Calculated properties

TaRh2 in Cmmm, No. 65, (100)-oriented surface, 7.8 Å slab by PBEsol => specific surface energy 3.0 J/m^2
Sc7TaAg4Zn4 in C2/m, No. 12, widely separated impurity pair by BEEF-vdW (remark: doubtful: it includes the strain energy of another functional's geometry) => pair interaction energy (negative = attractive) -0.021 eV
ordered Cd0.5Hg0.5Se0.25Te0.75 in Pm, No. 6 by PBEsol => E_form -0.3 eV/atom
Co2CuAl2 in I4/mmm, No. 139, (110)-oriented surface, 4.0 Å slab by r2SCAN => average DOS within approximately ±0.2 eV of the Fermi level 0.540 states/eV per atom, spin polarization near EF -33.91 %, max. atomic spin moment ms 1.738 Bohr magnetons
Zr3NbTa2Au4 in Amm2, No. 38 by PBEsol => bulk elastic modulus 166 GPa
BaMg6Sn2 in P4/mmm, No. 123 by TASK => average DOS within approximately ±0.4 eV of the Fermi level 0.229 states/eV per atom
Hf6PdAs2 in P31m, Ta substituting for Hf (4-fold site), 1 in 18 by r2SCAN => cell parameter a 7.455 Å, unit-cell parameter c 3.597 Å, avg. dopant–NN distance (4 neighbors) 2.716 Å, change in average atomic volume -0.695 %
AuCu5Sn4Bi2 in P3m1, neutral Sn vacancy (site 2 of 4), 36-atom cell by r2SCAN => average outward movement of the atoms coordinating the defect site 0.003 Å, largest atomic shift in the host crystal 0.086 Å